First-principles data

At the DFT-r2SCAN level, an O atom (bonded to 2 Ga; 2.93 Å from the defect) at an O vacancy (charge 0; the missing O was bonded to 3 Ga; nearest metals Ga at 1.4 Å, Ga at 1.6 Å, Ga at 2.0 Å, Zn at 3.4 Å and Ga at 3.5 Å) in amorphous oxide of Ga and Zn in the atomic ratio 2:1 (remark: not checked against measurements; a learned potential made the glass; with the core hole its sign may differ) shows an initial-state ΔBE(O 1s) vs. the O mean in the defect-free film of -0.41 eV and an O 1s binding energy shift in the initial-state approximation, relative to the same atom without the defect of -0.04 eV.
At the DFT-r2SCAN level, an O atom (bonded to 3 Zn; 3.16 Å from the defect) at interstitial H (charge -1; as a hydroxyl; nearest metals Ga at 2.4 Å, Zn at 2.6 Å, Zn at 2.7 Å, Zn at 2.8 Å and Zn at 2.8 Å) in amorphous oxide of Ga and Zn in the atomic ratio 1:5 (remark: not checked against measurements; a learned potential made the glass; metals trap two of the electrons, and in HSE06 such forms are almost never as stable as charge +1; includes a lasting rearrangement of the glass; without the cell's charged background, about 0.2 eV higher per unit of positive charge; with the core hole its sign may differ) shows an initial-state ΔBE(O 1s) vs. the O mean in the defect-free film of -0.26 eV and an O 1s binding energy shift in the initial-state approximation, relative to the same atom without the defect of 0.28 eV.
According to DFT-r2SCAN, an O atom (bonded to 2 In and 2 Zn; 2.58 Å from the defect) at interstitial H (charge -1; as H on metal; nearest metals In at 1.8 Å, In at 2.0 Å, Zn at 2.5 Å, Zn at 2.7 Å and In at 2.9 Å) in a-InGaZnO (In:Ga:Zn = 5:1:3) (remark: not checked against measurements; a learned potential made the glass; usually not the lowest form at this charge; without the cell's charged background, about 0.2 eV higher per unit of positive charge; with the core hole its sign may differ) has an initial-state ΔBE(O 1s) vs. the O mean in the defect-free film of -0.06 eV and an O 1s binding energy shift in the initial-state approximation, relative to the same atom without the defect of 0.03 eV.
According to DFT-r2SCAN, an O vacancy holding one H (charge +1) in amorphous oxide of In and Ga in the atomic ratio 1:2 (remark: not checked against measurements; a learned potential made the glass; without the cell's charged background, about 0.2 eV higher per unit of positive charge; with the core hole its sign may differ; some sites aren't minima in HSE06; some sites include a lasting rearrangement of the glass) has an initial-state O 1s ⟨E_B(with defect) − E_B(without defect)⟩ over the same O atoms within 4 Å of the defect (average of 24 sites) of 0.13 eV, an initial-state O 1s ⟨E_B(with defect) − E_B(without defect)⟩ over the same O atoms within 4 Å of the defect (minimum of 24 sites) of -0.08 eV and an initial-state O 1s binding energy shift (averaged over O atoms within 4 Å of the defect, relative to the same atoms in the defect-free structure, maximum of 24 sites) of 0.29 eV.
According to DFT-r2SCAN, an O atom (bonded to 1 In and 2 Ga; 3.05 Å from the defect) at an O vacancy (charge +2; the missing O was bonded to 2 In, 1 Ga and 1 Zn; nearest metals Ga at 2.1 Å, In at 2.3 Å, Zn at 2.6 Å, In at 3.1 Å and Zn at 3.3 Å) in amorphous In-Ga-Zn oxide (In:Ga:Zn = 1:2:1) (remark: not checked against measurements; a learned potential made the glass; without the cell's charged background, about 0.2 eV higher per unit of positive charge; with the core hole its sign may differ) has an initial-state ΔBE(O 1s) vs. the O mean in the defect-free film of 0.33 eV and an O 1s binding energy shift in the initial-state approximation, relative to the same atom without the defect of 0.14 eV.
According to DFT-r2SCAN, an O atom (bonded to 2 In and 2 Zn; 3.06 Å from the defect) at an O vacancy holding one H (charge -1; as H on metal; the missing O was bonded to 2 In and 1 Zn; nearest metals In at 1.4 Å, In at 2.0 Å, Zn at 3.1 Å, Zn at 3.2 Å and In at 3.7 Å) in amorphous In-Zn oxide (In:Zn = 2:1) (remark: not checked against measurements; a learned potential made the glass; metals trap two of the electrons, and in HSE06 such forms are almost never as stable as charge +1; includes a lasting rearrangement of the glass; without the cell's charged background, about 0.2 eV higher per unit of positive charge; with the core hole its sign may differ) has an initial-state ΔBE(O 1s) vs. the O mean in the defect-free film of -0.33 eV and an O 1s binding energy shift in the initial-state approximation, relative to the same atom without the defect of -0.18 eV.
According to DFT-r2SCAN, an O atom (bonded to 3 In and 1 Ga; 2.59 Å from the defect) at an O vacancy (charge +2; the missing O was bonded to 1 In and 2 Ga; nearest metals Ga at 2.1 Å, In at 2.2 Å, Ga at 2.6 Å, Ga at 2.8 Å and In at 3.6 Å) in amorphous oxide of In and Ga in the atomic ratio 2:1 (remark: not checked against measurements; a learned potential made the glass; includes a lasting rearrangement of the glass; without the cell's charged background, about 0.2 eV higher per unit of positive charge; with the core hole its sign may differ) has an initial-state ΔBE(O 1s) vs. the O mean in the defect-free film of 0.53 eV and an O 1s binding energy shift in the initial-state approximation, relative to the same atom without the defect of 0.21 eV.
According to DFT-r2SCAN, an O atom (bonded to 3 In and 1 Zn; 2.88 Å from the defect) at an O vacancy holding one H (charge -1; as H on metal; the missing O was bonded to 3 In; nearest metals In at 2.0 Å, In at 2.1 Å, In at 2.3 Å, In at 3.1 Å and In at 3.3 Å) in a-InGaZnO (In:Ga:Zn = 4:1:1) (remark: not checked against measurements; a learned potential made the glass; metals trap two of the electrons, and in HSE06 such forms are almost never as stable as charge +1; includes a lasting rearrangement of the glass; without the cell's charged background, about 0.2 eV higher per unit of positive charge; with the core hole its sign may differ) has an initial-state ΔBE(O 1s) vs. the O mean in the defect-free film of 0.01 eV and an O 1s binding energy shift in the initial-state approximation, relative to the same atom without the defect of -0.40 eV.
According to DFT-r2SCAN, an O atom (bonded to 3 Ga; to 1 In, 2 Ga and 1 Zn without the defect; 3.70 Å from the defect) at an O vacancy (charge +2; the missing O was bonded to 1 In, 1 Ga and 1 Zn; nearest metals Ga at 2.0 Å, Zn at 2.3 Å, In at 2.8 Å, Ga at 3.1 Å and Zn at 3.1 Å) in a-InGaZnO (In:Ga:Zn = 1:4:1) (remark: not checked against measurements; a learned potential made the glass; includes a lasting rearrangement of the glass; without the cell's charged background, about 0.2 eV higher per unit of positive charge; with the core hole its sign may differ) has an initial-state ΔBE(O 1s) vs. the O mean in the defect-free film of 0.05 eV and an O 1s binding energy shift in the initial-state approximation, relative to the same atom without the defect of -0.06 eV.
According to DFT-r2SCAN, an O atom (bonded to 3 In and 1 Zn; 3.91 Å from the defect) at an O vacancy (charge +2; the missing O was bonded to 4 In; nearest metals In at 2.3 Å, In at 2.7 Å, In at 2.7 Å, In at 2.9 Å and In at 3.5 Å) in amorphous oxide of In and Zn in the atomic ratio 5:1 (remark: not checked against measurements; a learned potential made the glass; includes a lasting rearrangement of the glass; without the cell's charged background, about 0.2 eV higher per unit of positive charge; with the core hole its sign may differ) has an initial-state ΔBE(O 1s) vs. the O mean in the defect-free film of -0.22 eV and an O 1s binding energy shift in the initial-state approximation, relative to the same atom without the defect of -0.26 eV.
According to DFT-r2SCAN, an O atom (bonded to 2 In and 1 Ga; 2.56 Å from the defect) at interstitial H (charge -1; as H on metal; nearest metals Ga at 1.6 Å, Zn at 1.8 Å, Ga at 2.9 Å, Ga at 3.2 Å and In at 3.4 Å) in a-InGaZnO (In:Ga:Zn = 3:2:1) (remark: not checked against measurements; a learned potential made the glass; usually not the lowest form at this charge; without the cell's charged background, about 0.2 eV higher per unit of positive charge; with the core hole its sign may differ) has an initial-state ΔBE(O 1s) vs. the O mean in the defect-free film of -0.20 eV and an O 1s binding energy shift in the initial-state approximation, relative to the same atom without the defect of -0.17 eV.
At the DFT-r2SCAN level, an O atom (bonded to 1 In, 1 Ga and 2 Zn; 3.59 Å from the defect) at an O vacancy (charge 0; the missing O was bonded to 1 In and 2 Ga; nearest metals Ga at 1.1 Å, Ga at 1.7 Å, In at 2.6 Å, In at 3.0 Å and Zn at 3.3 Å) in a-InGaZnO (In:Ga:Zn = 2:1:1) (remark: not checked against measurements; a learned potential made the glass; with the core hole its sign may differ) shows an initial-state ΔBE(O 1s) vs. the O mean in the defect-free film of 0.48 eV and an O 1s binding energy shift in the initial-state approximation, relative to the same atom without the defect of 0.29 eV.